With HSE, we obtain for Ag incorporated on the Al sublattice (Ag$_\text{Al}$) in MgAl$_{2}$O$_{4}$ spinel (remark: this charge state isn't settled) a nearest-neighbor Ag-O distance (charge state +2) of 1.96 Å, an off-center distance of the Ag dopant, charge state +2 of 0.01 Å, a nearest-neighbor Ag-O distance (charge state +1) of 1.98 Å, an off-center distance of the Ag dopant, charge state +1 of 0.01 Å, a nearest-neighbor Ag-O distance (charge state 0) of 2.10 Å and an off-center distance of the Ag dopant, charge state 0 of 0.00 Å.